Ni$_2$MnS$_3$ [P6$_3$/mmc], transition: Néel | r2SCAN | energy of the disordered local moment (DLM) state above the ordered state 115 meV per spin | local magnetic moment ratio m$_{disordered}$/m$_{ordered}$ 103 % | change in pressure from ordered to disordered local moments 1.4 GPa